Simulation summary

When a GaIn2P3(11-20) slab in #156 (6.1 Å thin film) is calculated with GGA-PBEsol, the surface formation energy is 0.7 J/m2.

We ran PET-OMat-S (machine-learned potential) on the (11-20) surface of Al2NP in P3m1 (6.9 Å film) and found that its surface formation energy is 0.4 J/m2.

We ran MACE-MPA-0 (machine-learned potential) on a PbSbAsO6(11-20) slab in #149 (10.3 Å thin film) and found that its surface formation energy is 0.7 J/m2.

We ran GGA-PBE on the (010) surface of TiPtSi2 in Pmn21 (10.9 Å film) (remark: doubtful: it includes the strain energy of another functional's geometry) and found that its surface formation energy is 1.6 J/m2.

When a CsCl-type AlCo(110) slab (6.0 Å thin film) is calculated with DFT-LDA (remark: doubtful: it includes the strain energy of another functional's geometry), the surface formation energy is 2.6 J/m2.

When the (001) surface of orthorhombic NaTaO3 in Pnma (11.1 Å film) is calculated with GGA-PBE, the surface formation energy is 0.9 J/m2.

When a Sn2CuAg3(010) slab in #71 (8.4 Å thin film) is calculated with GGA-PBE (remark: doubtful: it includes the strain energy of another functional's geometry), the surface formation energy is 0.8 J/m2.

When a Fe2SbAsS2(010) slab in #2 (10.8 Å thin film) is calculated with GGA-PBEsol (remark: doubtful), the surface formation energy is 1.3 J/m2.

When a CuPt-type In0.5Ga0.5P(11-20) slab (8.0 Å thin film) is calculated with PET-MAD-S 1.6 (machine-learned potential), the surface formation energy is 0.7 J/m2.

We ran rigid-ion Morse (force field) on an ordered Mg0.75Zn0.25O(11-20) slab in #166 (4.5 Å thin film) and found that its surface formation energy is 2.0 J/m2.

When a zinc-blende BP(110) slab (8.0 Å thin film) is calculated with SCAN (remark: doubtful: it includes the strain energy of another functional's geometry), the surface formation energy is 2.2 J/m2.

We ran LAK on the (100) surface of Ag2Se in Cmcm (9.0 Å film) (remark: doubtful: it includes the strain energy of another functional's geometry) and found that its surface formation energy is 0.3 J/m2.